DFT results

Q: What does DFT-r2SCAN give for Mn$_{2}$Co$_{4}$GaAl (P4/mmm, no. 123)?
A: The max. atomic moment is 2.96 μB, the μ$_{0M}$ is 1.09 T, the abs((N_↑ − N_↓)/(N_↑ + N_↓)) at E$_{F}$ is 23 % and the energy of the lowest non-ferromagnetic order relative to the ferromagnetic state is 38 meV per magnetic atom.

Task: estimate the r²SCAN+U result for chromium antimonate (CrSbO$_{4}$) (P2$_{1}$/c, no. 14).
Answer: max. atomic moment 2.43 μB, μ$_{0M}$ 0.00 T and energy of the lowest non-ferromagnetic order relative to the ferromagnetic state -9 meV per magnetic atom

Task: estimate the DFT-r2SCAN result for RuVO$_{4}$ (Cm, no. 8) (remark: the magnetic order is undecided).
Answer: max. atomic moment 0.54 μB, μ$_{0M}$ 0.00 T, abs((N_↑ − N_↓)/(N_↑ + N_↓)) at E$_{F}$ 0.0 % and energy of the lowest non-ferromagnetic order relative to the ferromagnetic state -1 meV per magnetic atom

Q: What does DFT-r2SCAN give for Na$_{6}$Fe(SO$_{4}$)(OH)$_{6}$ (R3, no. 146) (remark: the magnetic order is undecided)?
A: The max. atomic moment is 3.95 μB and the μ$_{0M}$ is 0.13 T.